First-principles data

compound & symmetry & case & theory & remark & surface energy σ [J/m²] & measured \\
\hline
LaPd$_2$Al$_2$ (102) & P4/nmm & - & r2SCAN & - & 1.32 & - \\
pyroxene-type BiGaO$_3$ (010) & - & - & r2SCAN & may be polar & 1.99 & - \\
Fe$_{21}$Al$_2$B$_6$ (111) & Fm-3m & - & r2SCAN & - & 2.37 & - \\
Ag$_2$HgGeSe$_4$ (101) & I-42m & - & r2SCAN & - & 0.25 & - \\
CoTa$_3$S$_6$ (0001) & P6$_3$22 & - & r2SCAN & - & 0.55 & - \\
GaAlN$_2$ (01-13) & P3m1 & - & r2SCAN & - & 2.73 & - \\
HgGeS (10-3) & P2$_1$/m & - & r2SCAN+rVV10 & - & 0.29 & - \\
Ti$_2$Ni$_3$Zn (0001) & P-3m1 & treated as non-magnetic & PBEsol & - & 2.08 & - \\
spinel CdAl$_2$O$_4$ (311) & - & - & r2SCAN & may be polar & 1.47 & - \\
Au & Fm-3m & (331) surface & r2SCAN & - & 1.00 & Au (fcc, Fm-3m): mean surface energy = 1.4 J/m² \\
Ba$_3$Sb$_2$O$_8$ (10-11) & R-3m & - & r2SCAN & - & 0.60 & - \\
Ti2Si & I4/mcm & (312) surface & r2SCAN & - & 2.35 & - \\
Mo6ZnSi & Pm-3 & (321) surface & r2SCAN & - & 3.02 & - \\
Ti$_5$TaOs$_4$ (11-23) & R-3m & - & r2SCAN & - & 2.82 & - \\
Mg3NbRh4 & Pmmm & (001) surface & r2SCAN & - & 1.62 & - \\
CaB$_4$ (111) & P4/mbm & - & r2SCAN & - & 1.94 & - \\
SrCaMnO$_4$ (211) & I4mm & - & r2SCAN & may be polar & 1.33 & - \\
CuCdP (211) & F-43m & - & r2SCAN & perhaps lowered by a distortion & 0.36 & - \\
CrP$_2$O$_7$ (001) & P2$_1$ & - & r2SCAN & - & 0.72 & - \\
Na$_2$LiP$_3$O$_9$·4H$_2$O (011) & P-1 & - & r2SCAN+rVV10 & - & 0.38 & - \\
Co$_3$Ni (0001) & P6$_3$/mmc & - & r2SCAN & - & 2.35 & - \\
Cu13Ga2 & P-1 & (2-10) surface & r2SCAN & - & 1.42 & - \\
Mg$_6$Ni (001) & P-1 & treated as non-magnetic & r2SCAN & - & 0.82 & - \\
NdCo12B6 & R-3m & (11-20) surface & r2SCAN & - & 2.60 & - \\